Simulation summary

| formula | case | method | remark | result |
|---|---|---|---|---|
| isolated slab with 6 metal-atom layers built from bulk antipolar Pbca HfO2 in the (100) orientation | planes indexed in a 10.0 Å × 5.2 Å × 5.0 Å cell, peroxide-type O adatom coverage of 2 per 26 Å² cell on each face | r²SCAN+rVV10 | not checked against measurements | deviation of the cation interplanar spacing d_1,2 from its bulk value (planes indexed from the higher-vacuum-level surface) 1.8 %; deviation of the cation interplanar spacing d_2,3 from its bulk value (planes indexed from the higher-vacuum-level surface) 0.0 %; deviation of the cation interplanar spacing d_3,4 from its bulk value (planes indexed from the higher-vacuum-level surface) 0.4 %; deviation of the cation interplanar spacing d_4,5 from its bulk value (planes indexed from the higher-vacuum-level surface) -0.3 %; deviation of the cation interplanar spacing d_5,6 from its bulk value (planes indexed from the higher-vacuum-level surface) 5.2 % |
| unsupported (100) nanosheet comprising 12 cationic layers of m-ZrO2 (P21/c) | clean surface | r²SCAN+rVV10 | this method missed its lab check | Δd_1,2/d_bulk (cation layers counted from the surface, average of both surfaces) -2.2 %; Δd_2,3/d_bulk (cation layers counted from the surface, average of both surfaces) 0.2 %; Δd_3,4/d_bulk (cation layers counted from the surface, average of both surfaces) -0.1 %; Δd_4,5/d_bulk (cation layers counted from the surface, average of both surfaces) 0.1 %; Δd_5,6/d_bulk (cation layers counted from the surface, average of both surfaces) -0.1 %; Δd_6,7/d_bulk (cation layers counted from the surface, average of both surfaces) 0.0 % |
| freestanding (101)-oriented Hf0.5Zr0.5O2 thin film 8 cation layers thick, cut from the ferroelectric orthorhombic Pca2_1 phase | polar axis c, Hf and Zr in alternate planes, at +3% biaxial strain, with 1 × (OH⁻ added on the positive face and H⁺ added on the negative face) per 39 Å² cell | r²SCAN+rVV10 | not checked against measurements | relative change in interlayer spacing from the bulk value for cation layers 1 and 2 (layer 1 at the positive face of the polarisation) -25.1 %; relative change in interlayer spacing from the bulk value for cation layers 2 and 3 (layer 1 at the positive face of the polarisation) 10.8 %; relative change in interlayer spacing from the bulk value for cation layers 3 and 4 (layer 1 at the positive face of the polarisation) -3.4 %; relative change in interlayer spacing from the bulk value for cation layers 4 and 5 (layer 1 at the positive face of the polarisation) 2.1 %; relative change in interlayer spacing from the bulk value for cation layers 5 and 6 (layer 1 at the positive face of the polarisation) -2.5 %; relative change in interlayer spacing from the bulk value for cation layers 6 and 7 (layer 1 at the positive face of the polarisation) 6.1 % |